DFT results

Formula, System, Theory, Remark, O K-edge XANES onset energy at σ = 0.25 Mb [eV], Spectral centroid E_c of the oxygen K-edge absorption in the range 528 to 548 eV [eV], "X-ray absorption peak energy E_p (O K edge, 1st of 2 peaks) [eV]", Position of the 2nd of 2 oxygen K-edge absorption peaks [eV]
amorphous indium gallium oxide with an atomic In:Ga ratio of 1:1, "O atom (neighbours In at 2.12 Å (which has 5 O), In at 2.19 Å (6 O), In at 2.22 Å (6 O), Ga at 2.22 Å (5 O)), quenched structure 2, no defects, broadening of 1 eV, energy axis shifted so the ZnO peak matches experiment", r²SCAN with a full core hole, such values missed their lab check; a learned potential made the glass, 531.28, 538.26, 532.6, 539.5